Calculated properties

orthorhombic beryllium silicon nitride, substitutional iridium impurity at the beryllium site (IrBe), 1/8 substitution / r²SCAN+rVV10 / calculated ε(lowest unoccupied) − ε(highest occupied): 1.002 eV
SnGeSi14 (space group I-4m2, no. 119) / LDA / calculated ε(lowest unoccupied) − ε(highest occupied): 0.138 eV
WMo4S8Se2 (space group Cm), P substituting for S (site 4 of 8), 1 in 24 / LDA / calculated ε(lowest unoccupied) − ε(highest occupied): 0.000 eV
Hg3ZnSTe3 (space group R3m, no. 160), substitutional indium impurity at the zinc site (InZn), 1/4 substitution / PBEsol+D3(BJ) / calculated ε(lowest unoccupied) − ε(highest occupied): 0.000 eV